First-principles data

GGA-PBEsol gives fluorine solute at the Σ5 (310)[001] coincidence-site-lattice symmetric tilt boundary in bcc tungsten (solute concentration at the boundary of 1 atom/0.79 nm²) (remark: the same calculation in r2SCAN missed its lab check) a segregation energy at the most stable site, relative to a substitutional site in bulk W (negative = favorable segregation) of -2.78 eV.